ZnCu2Pt3 (No. 164); r2SCAN; volume 14 Å³/atom
RhRuGeAs3 (No. 6); r2SCAN; calculated band gap 0.0 eV